{"formula": "InGaZnO4 in the amorphous state", "case": "O atom (bonded to 2 In and 2 Ga; 3.84 Å from the defect) at interstitial H (charge -1; as a hydroxyl; nearest metals Zn at 2.6 Å, Zn at 2.7 Å, In at 2.7 Å, In at 2.9 Å and Zn at 3.4 Å)", "xc": "r2SCAN", "remark": "not checked against measurements; a learned potential made the glass; it may ionize in a larger cell; metals trap two of the electrons, and in HSE06 such forms are almost never as stable as charge +1; without the cell's charged background, about 0.2 eV higher per unit of positive charge; with the core hole its sign may differ", "initial-state contribution to the O 1s binding energy shift from the average over O atoms in the defect-free film [eV]": -0.35, "defect-induced initial-state shift in the O 1s binding energy of the same atom [eV]": 0.00}